{"compound": "amorphous SiO2 surface bearing 4.1 OH groups per nm²", "system": "reaction O-H* + HfCl4 → O-HfCl3* + HCl at a full inhibitor layer of (dimethylamino)dimethyl(3,3,3-trifluoropropyl)silane (bound by SiMe2(C2H4CF3)(NMe2) + H* → SiC5H10F3* + C2H7N; 2.1 per nm²), 1.45 nm² cell", "method": "r2SCAN+rVV10", "remark": "one patch of a glass that a learned potential made; the slab has a lower form", "QTAIM charge of the reacting O atom at the transition state [e]": -1.49, "QTAIM charge of the reacting H atom at the transition state [e]": 0.47, "QTAIM charge of the reacting Hf atom at the transition state [e]": 2.48, "QTAIM charge of the reacting Cl atom at the transition state [e]": -0.46}
{"compound": "amorphous Al2O3 with 7.2 OH per nm²", "system": "reaction O-[C3H9Si]* + InCp → O-In* + [C3H9Si]C5H5 (InCp = (cyclopentadienyl)indium) at a full inhibitor layer of (dimethylamino)trimethylsilane (bound by SiMe3(NMe2) + H* → SiC3H9* + C2H7N; 2.7 per nm²), 1.11 nm² cell, gas at 10 Pa", "method": "transition-state theory on optB88-vdW//r2SCAN+rVV10", "remark": "not checked against measurements; an unconfirmed saddle; one patch of a glass that a learned potential made; the slab has a lower form; with estimated vibrations", "log10 of the net turnover frequency in s⁻¹ at 150 °C, neglecting competing reactions": -20.3, "log10 of the net turnover frequency in s⁻¹ at 250 °C, neglecting competing reactions": -16.3, "log10 of the net turnover frequency in s⁻¹ at 350 °C, neglecting competing reactions": -13.6}